First-principles data

Si dangling bond (backed by two N and one O) with added H near the interface of Si4O5N2 on Si(001), 4.1 Å into the amorphous Si4O5N2 from interface 1 by HISS (remark: one site in one model; shallow levels aren't counted; a lower structure may be missing) → Fermi-level-independent charge state within the band gap of Si 0.00 e
Si dangling bond back-bonded to three O atoms near the SiO2/Si(110) interface, 4.3 Å into the amorphous SiO2 from interface 2 by TASK (remark: one site in one model; shallow levels aren't counted) → Fermi-level-independent charge state within the band gap of Si 0.00 e
Si dangling bond (backed by two Si and one O) with added Br near the interface of HfO2/SiO2 on Si(001), 0.6 Å into the Si from interface 1, the upper (001) face of Si against SiO2 by r²SCAN (remark: one site in one model; shallow levels aren't counted; a lower structure may be missing) → Fermi-level-independent charge state within the band gap of Si 0.00 e